DFT (r2SCAN) gives substitutional N on an O site near the amorphous HfO2/amorphous In3GaZn2O8 interface (layer: amorphous HfO2, distance from interface 1: 0.5 Å, bonded atoms: 2 Hf + 1 In + 1 Zn) (remark: one site in one model; includes a wider rearrangement of the stack; not converged with the cell's size; the same calculation in HSE06 missed its lab check) an Et − Ev (+5/+4), a-In3GaZn2O8 of 0.31 eV and an Et − Ev (+4/-1), a-In3GaZn2O8 of 0.42 eV.